Calculated properties

| compound | space group | system | method | remark | result |
|---|---|---|---|---|---|
| tantalum aluminum boride (Ta<sub>5</sub>Al<sub>3</sub>B) | P6<sub>3</sub>/mcm | (10-10) slab | PET-MAD, on structures that it relaxed and DFT didn't | on (10−10), next to Ta | barrier to splitting adsorbed H2O by a learned potential, which relaxed the structures 0.51 eV; transition-state energy for splitting H2O by a learned potential, which relaxed the structures -0.21 eV |
| tungsten silicide (W<sub>2</sub>Si) | Fddd | (1 0 1) slab | PET-MAD, on structures that it relaxed and DFT didn't | on (101), next to W | barrier to splitting adsorbed H2O by a learned potential, which relaxed the structures 0.60 eV; transition-state energy for splitting H2O by a learned potential, which relaxed the structures -0.49 eV; energy of H2O's fragments side by side by a learned potential, which relaxed the structures -2.20 eV |
| Fe-Co compound FeCo<sub>5</sub> | Cmmm | (1 3 1) slab | PET-MAD, on structures that it relaxed and DFT didn't | on (131), O next to Fe, H to Co and Fe | barrier to splitting adsorbed H2O by a learned potential, which relaxed the structures 0.63 eV; transition-state energy for splitting H2O by a learned potential, which relaxed the structures -0.14 eV |
| Y-Ni-Bi compound Y<sub>2</sub>Ni<sub>2</sub>Bi | Cmmm | (0 1 0) slab | PET-MAD, on structures that it relaxed and DFT didn't | on (010), O next to Y, H to Ni | barrier to splitting adsorbed H2O by a learned potential, which relaxed the structures 0.32 eV; transition-state energy for splitting H2O by a learned potential, which relaxed the structures -0.47 eV |